{"compound": "CsRbO", "space_group": "R3m", "method": "DFT (r2SCAN)", "remark": "doubtful: it relaxed to a cell whose proportions differ from the given one's by over 8%", "second-order elastic constant C13 [GPa]": 6.91, "second-order elastic constant C33 [GPa]": 7.21, "second-order elastic constant C44 [GPa]": 4.26, "Hill-averaged Poisson ratio": 0.272}
{"compound": "monoclinic TaTe2", "space_group": "C2/m, #12", "system": "tellurium-site bismuth (Bi(Te)) (site 3 of 3), 1/18 substitution", "method": "r2SCAN+SOC", "remark": "doubtful: it includes the strain energy of another functional's geometry", "substitutional energy [eV]": 1.28}
{"compound": "intermetallic Ba2RhNi", "space_group": "R3m, #160", "method": "PET-OMat-S (machine-learned potential)", "remark": "without LO-TO splitting", "highest Γ-point phonon frequency [cm^-1]": 189}
{"compound": "LaMnSbO6", "space_group": "P312", "system": "neutral O interstitial, 27-atom cell", "method": "HISS", "computed width of the largest electronic gap close to EF [eV]": 4.173, "computed HOMO-LUMO gap [eV]": 4.173, "total spin magnetic moment of the cell [μ_B]": 9, "largest atomic spin magnetic moment [μ_B]": 2.773}
{"compound": "Bi2Sb2S3Te3", "space_group": "P2/m, #10", "method": "rVV10", "computed VBM–CBM gap [eV]": 0.00}
{"compound": "LiTiSi2O6", "space_group": "C2/c", "system": "(001) surface, 7.4 Å film", "method": "r2SCAN+D3(BJ)", "surface energy γ [J/m²]": 1.91}
{"compound": "SrY2F8", "space_group": "P4/mmm", "system": "neutral F vacancy, 33-atom cell, from the pure elements", "method": "hybrid DFT (HSE06)", "remark": "doubtful: it includes the strain energy of another functional's geometry", "formation energy E_f [eV]": 6.74}
{"compound": "PbF3", "space_group": "Fm-3m", "system": "(001) surface, 18.0 Å film", "method": "r2SCAN+rVV10+SOC", "ionization potential [eV]": 8.36}
{"compound": "hafnium titanium tin sulfide Hf2TiSnS8", "space_group": "C2/m, #12", "system": "free-standing 2D crystal, layer number N = 1", "method": "r2SCAN+D3(BJ)", "average nearest-neighbour interatomic distance [angstrom]": 2.486, "z_max − z_min of the atomic positions [angstrom]": 3.168, "lattice parameter along the a axis [angstrom]": 3.590, "b [angstrom]": 12.47}
{"compound": "TaNbWMo3", "space_group": "P21/m", "system": "(001) surface, 8.5 Å film", "method": "vdW-DF2", "computed VBM–CBM gap [eV]": 0.00}
{"compound": "AgCl", "space_group": "P42/mnm", "system": "(100) surface, 14.1 Å film", "method": "DFT-LDA", "computed VBM–CBM gap [eV]": 0.95, "observed": "bulk AgCl (phase not stated): band gap 3.2 eV (50 K)"}
{"compound": "thallium platinum oxide Tl2Pt2O7", "space_group": "Fd-3m, #227", "system": "thallium-site cadmium (Cd(Tl)), 1/8 substitution", "method": "hybrid DFT (HSE06)", "remark": "doubtful: it includes the strain energy of another functional's geometry", "substitutional energy [eV]": 0.53}
{"compound": "Al5P3AsSb", "space_group": "R3m, #160", "system": "arsenic-site sulfur (S(As)), 1/4 substitution", "method": "DFT (r2SCAN)", "lattice parameter along the a axis [angstrom]": 3.990, "c-axis length [angstrom]": 48.79, "avg. dopant–NN distance (4 neighbors) [angstrom]": 2.460, "volume change per atom [%]": -0.929}
{"compound": "zirconium titanium silicide ZrTiSi", "space_group": "P4/nmm, #129", "system": "(100) face, 5.6 Å slab", "method": "WC", "density of states within about 0.2 eV of the Fermi energy [states/eV per atom]": 1.385}
{"compound": "NiAs-type AlAs", "space_group": "P63/mmc, #194", "system": "aluminum-site cobalt (Co(Al)), 1/18 substitution", "method": "PBEsol+DMFT", "largest screened d-shell local moment in the paramagnetic phase [μ_B]": 0.208, "largest instantaneous d-electron local moment [μ_B]": 1.390}
{"compound": "Ti6BP2", "space_group": "P-62m, #189", "system": "(10-10) face, 5.6 Å slab", "method": "DFT (r2SCAN)", "average nearest-neighbour interatomic distance [angstrom]": 2.423, "film thickness (nucleus to nucleus) [angstrom]": 4.110, "minimum distance between any two atoms [angstrom]": 2.326}